DFT results

Compound, Symmetry, Case, Method, Median free path (heat carriers) [nm], Median speed (heat carriers) [km/s], Median lifetime (heat carriers) [ps]
Co2FeAl, Fm-3m, at 300 K, r2SCAN, 43, 3.5, 13